In experiments on H2O (ice, P63/mmc), the optical gap is 7.4 eV (ultraviolet absorption edge). When H2O [C2221] is calculated with HSE06@PBE, the calculated minimum direct band gap is 7.327 eV. As measured, unstrained GaN (2H, P63mc) has a band gap of 3.4 eV. We ran GW (G0W0@PBEsol) on GaN (+1.2% uniaxial strain along [1-100]) and found that its calculated minimum direct band gap is 3.000 eV. When unstrained GaS (hexagonal layered, P63/mmc) is measured, the smallest direct gap is 3.1 eV. We ran LDA on β-GaS (+3% biaxial strain in the (0001) plane) and found that its calculated minimum direct band gap is 0.739 eV. We ran HSE06@PBE on wurtzite H4NF and found that its calculated minimum direct band gap is 8.219 eV. We ran LDA on Ba2LaSbO6 [R-3] (-1% biaxial strain in the (0001) plane) and found that its calculated minimum direct band gap is 4.338 eV. We ran GLLB-SC on ordered Ge0.2Si0.8C [Cm, no. 8] (+1.5% uniaxial strain along [010]) and found that its calculated minimum direct band gap is 3.157 eV. We ran HSE06 on MgZr2O5 [Cmcm] (at 5 GPa) and found that its calculated minimum direct band gap is 6.262 eV. When ordered LiTa0.5Nb0.5O3 [R-3, no. 148] (+1% biaxial strain in the (0001) plane) is calculated with HSE06@PBE, the calculated minimum direct band gap is 4.792 eV. When ordered In0.25Ga0.75P [R3m, no. 160] (+1.5% biaxial strain in the (0001) plane) is calculated with HSE06, the calculated minimum direct band gap is 1.810 eV. When orthorhombic TiLa2O5 (-2% uniaxial strain along [100]) is calculated with PBE, the calculated minimum direct band gap is 3.490 eV. When Hf3SnO8 [C2/m, no. 12] is calculated with HSE06@PBE, the calculated minimum direct band gap is 4.356 eV. We ran PBEsol on LiBaGaP2 [I-4m2] (+2% uniaxial strain along [001], other dimensions held) and found that its calculated minimum direct band gap is 0.563 eV. We ran PBEsol on HfSnO4 [Cmmm] and found that its calculated minimum direct band gap is 2.076 eV. We ran HSE06@PBE on SnZn3Hf4O12 [Im-3] (+2.4% uniaxial strain along [110]) and found that its calculated minimum direct band gap is 4.758 eV. When SiC (cubic, F-43m) is measured, the smallest direct gap is 6.0 eV (300 K). We ran HSE06 on 2H-SiC [P63mc] (started as wurtzite) and found that its calculated minimum direct band gap is 5.046 eV. When TiSnPb2O6 [I4/m, no. 87] (+2% biaxial strain in the (100) plane) is calculated with SCAN, the calculated minimum direct band gap is 2.386 eV.